{"compound": "C12H2AgBr2N4", "space_group": "P-1, No. 2", "method": "r2SCAN with spin–orbit coupling", "VB spin splitting [meV]": 0.00, "coefficient α of the SOC-induced valence-band spin splitting [eV Å]": 0.00, "spin splitting ΔCB [meV]": 0.00, "CB spin-splitting coefficient α [eV Å]": 0.00}
{"compound": "Ba3Sc4O9", "space_group": "R-3", "method": "r2SCAN with spin–orbit coupling", "VB spin splitting [meV]": 0.00, "coefficient α of the SOC-induced valence-band spin splitting [eV Å]": 0.00, "spin splitting ΔCB [meV]": 0.00, "CB spin-splitting coefficient α [eV Å]": 0.00}
{"compound": "C19H15FeNO3", "space_group": "P-1, No. 2", "method": "r2SCAN with spin–orbit coupling", "VB spin splitting [meV]": 0.00, "coefficient α of the SOC-induced valence-band spin splitting [eV Å]": 0.00, "spin splitting ΔCB [meV]": 0.00, "CB spin-splitting coefficient α [eV Å]": 0.00}
{"compound": "CaN2Sn", "space_group": "Pna2_1, No. 33", "method": "r2SCAN with spin–orbit coupling", "VB spin splitting [meV]": 0.00, "spin splitting ΔCB [meV]": 0.00}
{"compound": "BiMgO3", "space_group": "R-3, No. 148", "method": "r2SCAN with spin–orbit coupling", "VB spin splitting [meV]": 0.00, "coefficient α of the SOC-induced valence-band spin splitting [eV Å]": 0.00, "spin splitting ΔCB [meV]": 0.00, "CB spin-splitting coefficient α [eV Å]": 0.00}
{"compound": "CdClO4Tc", "space_group": "C2/m, No. 12", "method": "r2SCAN with spin–orbit coupling", "VB spin splitting [meV]": 0.00, "coefficient α of the SOC-induced valence-band spin splitting [eV Å]": 0.00, "spin splitting ΔCB [meV]": 0.00, "CB spin-splitting coefficient α [eV Å]": 0.00}
{"compound": "C4H7CdN3O6S", "space_group": "P-1, No. 2", "method": "r2SCAN with spin–orbit coupling", "VB spin splitting [meV]": 0.00, "coefficient α of the SOC-induced valence-band spin splitting [eV Å]": 0.00, "spin splitting ΔCB [meV]": 0.00, "CB spin-splitting coefficient α [eV Å]": 0.00}
{"compound": "GeO4Ti", "space_group": "P2_1/c, No. 14", "method": "r2SCAN with spin–orbit coupling", "VB spin splitting [meV]": 0.00, "coefficient α of the SOC-induced valence-band spin splitting [eV Å]": 0.00, "spin splitting ΔCB [meV]": 0.00, "CB spin-splitting coefficient α [eV Å]": 0.00}